[LDA] IrAsO2F6 in #65 (remark: doubtful: it includes the strain energy of another functional's geometry): formation enthalpy = -1.35 eV atom⁻¹
[r2SCAN] Au6InSb in I4/mmm: formation enthalpy = -0.03 eV atom⁻¹
[rev-vdW-DF2] ordered HfSSe0.5Te0.5 in #8: formation enthalpy = -1.40 eV atom⁻¹
[LDA] BaSnCl4 in #123: formation enthalpy = -2.23 eV atom⁻¹
[PET-MAD-S 1.6 (machine-learned potential)] MgCd4Zn2Te7 in Imm2: formation enthalpy = -0.65 eV atom⁻¹
[LDA] wurtzite InAs in P63mc (remark: doubtful: it includes the strain energy of another functional's geometry): formation enthalpy = -0.19 eV atom⁻¹; vs observed: InAs (F-43m): formation enthalpy = -58.6 kJ/mol (298 K)
[HSE06] UPt4Sn in #216: formation enthalpy = -0.75 eV atom⁻¹
[PBEsol] PtGeF4 in #31: formation enthalpy = -1.24 eV atom⁻¹
[r2SCAN] cubic antiperovskite Ba3SnO: formation enthalpy = -1.64 eV atom⁻¹
[PBEsol] TiWCo6 in #225: formation enthalpy = -0.23 eV atom⁻¹
[LDA] CuGaSeTe in #160: formation enthalpy = -0.25 eV atom⁻¹
[PBEsol] Ca2Ta3O8 in #12: formation enthalpy = -2.86 eV atom⁻¹